Computed values

| compound | symmetry | system | theory | remark | result | experiment |
|---|---|---|---|---|---|---|
| Sn3S5Te | P3m1 | - | r2SCAN+rVV10 | - | density ρ 4.840 g cm⁻³; average nearest-neighbour interatomic distance 2.623 Å; length of lattice vector a 3.722 Å; lattice constant c 18.41 Å; d_avg (Sn site to first-shell neighbours) 2.590 Å | - |
| magnesium silver antimonide (MgAgSb) | P6_3mc | - | r2SCAN | - | density ρ 6.209 g cm⁻³; average nearest-neighbour interatomic distance 2.818 Å; length of lattice vector a 4.538 Å; lattice constant c 7.615 Å; average distance from the Mg site to its 14 nearest neighbors 3.346 Å | - |
| Sn2S3Te | C2/m | - | r2SCAN+D3(BJ) | - | density ρ 4.818 g cm⁻³; average nearest-neighbour interatomic distance 2.607 Å; cell length b 3.794 Å; lattice constant c 12.94 Å; cell angle beta (conventional cell) 126.3 °; Te–neighbour distance averaged over the 3 closest atoms 2.880 Å | - |
| Hf2Ti2Ru | R-3m | - | r2SCAN | - | density ρ 10.21 g cm⁻³; average nearest-neighbour interatomic distance 2.672 Å; length of lattice vector a 4.628 Å; lattice constant c 14.57 Å; average distance from the Hf site to its 14 nearest neighbors 3.061 Å | - |
| Hf2RhZn | Fm-3m | - | r2SCAN | - | density ρ 12.39 g cm⁻³; average nearest-neighbour interatomic distance 2.838 Å; length of lattice vector a 6.554 Å; average distance from the Hf site to its 8 nearest neighbors 2.838 Å | - |
| Mg3Mn2FePt6 | Cmmm | - | r2SCAN | not the ground state | density ρ 12.91 g cm⁻³; average nearest-neighbour interatomic distance 2.691 Å; length of lattice vector a 4.138 Å; cell length b 12.39 Å; lattice constant c 7.069 Å; Fe–neighbour distance averaged over the 12 closest atoms 2.756 Å | - |
| Se | I4/mmm | - | rev-vdW-DF2 | - | density ρ 5.155 g cm⁻³; length of lattice vector a 3.161 Å; lattice constant c 10.19 Å | Se (grey, P3121): density 4.8 g/cm³ (298 K) |
| Cd4SO3 | P-43m | - | r2SCAN | - | density ρ 5.977 g cm⁻³; average nearest-neighbour interatomic distance 2.260 Å; length of lattice vector a 5.280 Å; S–neighbour distance averaged over the 4 closest atoms 2.479 Å; O–neighbour distance averaged over the 4 closest atoms 2.229 Å | - |
| LaB2C2 | I4/mcm | - | r2SCAN | - | density ρ 5.271 g cm⁻³; average nearest-neighbour interatomic distance 1.795 Å; length of lattice vector a 5.389 Å; lattice constant c 8.009 Å; average distance from the La site to its 16 nearest neighbors 2.869 Å | - |
| PtNi4Al5 | P4/mmm | - | r2SCAN | - | density ρ 7.638 g cm⁻³; average nearest-neighbour interatomic distance 2.501 Å; length of lattice vector a 2.901 Å; lattice constant c 14.59 Å; average distance from the Pt site to its 8 nearest neighbors 2.645 Å | - |
| YTiB4 | Pmmm | - | r2SCAN | - | density ρ 4.806 g cm⁻³; average nearest-neighbour interatomic distance 2.018 Å; Y–neighbour distance averaged over the 12 closest atoms 2.604 Å; Ti–neighbour distance averaged over the 12 closest atoms 2.505 Å | - |
| BeMgGe2As4 | I-42m | - | r2SCAN | - | density ρ 4.499 g cm⁻³; average nearest-neighbour interatomic distance 2.344 Å; length of lattice vector a 5.627 Å; lattice constant c 11.15 Å; average distance from the Mg site to its 4 nearest neighbors 2.541 Å | - |
| ordered MoS1.5Se0.5 | Imm2 | - | r2SCAN | - | density ρ 5.326 g cm⁻³; average nearest-neighbour interatomic distance 2.427 Å; length of lattice vector a 6.757 Å; cell length b 6.937 Å; lattice constant c 9.766 Å; average distance from the Mo site to its 6 nearest neighbors 2.472 Å | - |
| LiCaP | P-62m | - | r2SCAN | - | density ρ 2.222 g cm⁻³; average nearest-neighbour interatomic distance 2.764 Å; length of lattice vector a 6.984 Å; lattice constant c 4.140 Å; average distance from the Li site to its 12 nearest neighbors 2.997 Å | - |
| ordered NaBr0.5Cl0.5 | Cmmm | - | r2SCAN | - | density ρ 2.007 g cm⁻³; average nearest-neighbour interatomic distance 2.710 Å; Br–neighbour distance averaged over the 4 closest atoms 2.828 Å; Cl–neighbour distance averaged over the 4 closest atoms 2.683 Å | - |
| KLiIn2Se4 | I-4 | - | r2SCAN | - | density ρ 4.130 g cm⁻³; average nearest-neighbour interatomic distance 2.677 Å; length of lattice vector a 6.977 Å; average distance from the K site to its 4 nearest neighbors 3.165 Å | - |
| lithium hexahydridoplatinate(IV) (Li2PtH6) | Fm-3m | +2.4% biaxial strain in the (001) plane | r2SCAN | - | density ρ 4.611 g cm⁻³; average nearest-neighbour interatomic distance 1.798 Å; minimum distance from Li to its nearest neighbors 2.379 Å; longest center-to-vertex distance in the Li coordination polyhedron 2.422 Å; lattice strain Δd/d_0 of the (001) planes -1.380 % | - |
| Ta2RuNi | P4/mmm | - | r2SCAN | - | density ρ 14.55 g cm⁻³; average nearest-neighbour interatomic distance 2.722 Å; length of lattice vector a 4.037 Å; lattice constant c 3.654 Å; average distance from the Ta site to its 12 nearest neighbors 2.766 Å | - |
| Hf2ZrTiSe8 | P3m1 | - | r2SCAN+D3(BJ) | - | density ρ 6.376 g cm⁻³; average nearest-neighbour interatomic distance 2.645 Å; length of lattice vector a 3.715 Å; lattice constant c 24.57 Å; average distance from the Ti site to its 6 nearest neighbors 2.587 Å | - |
| Mg2Sc2Au4B | I4/mmm | - | r2SCAN | - | density ρ 9.775 g cm⁻³; average nearest-neighbour interatomic distance 2.380 Å; length of lattice vector a 6.588 Å; lattice constant c 7.336 Å; d_avg (Au site to first-shell neighbours) 2.176 Å | - |
| YHfAu2Ge2 | P-3m1 | - | PBEsol | - | density ρ 11.58 g cm⁻³ | - |
| K2LiP | R3m | - | PBEsol | - | density ρ 1.599 g cm⁻³; average nearest-neighbour interatomic distance 2.956 Å; length of lattice vector a 4.658 Å; average distance from the P site to its 3 nearest neighbors 2.689 Å | - |
| SrAu2Zn2 | I4/mmm | - | r2SCAN | - | density ρ 9.549 g cm⁻³; average nearest-neighbour interatomic distance 2.762 Å; length of lattice vector a 4.245 Å; lattice constant c 11.82 Å; average distance from the Zn site to its 4 nearest neighbors 2.623 Å | - |
| MgZnSi2P4 | Cm | - | HSE06 | - | density ρ 2.792 g cm⁻³; average nearest-neighbour interatomic distance 2.276 Å; length of lattice vector a 12.63 Å; cell length b 3.762 Å; lattice constant c 6.830 Å; cell angle beta (conventional cell) 98.63 ° | - |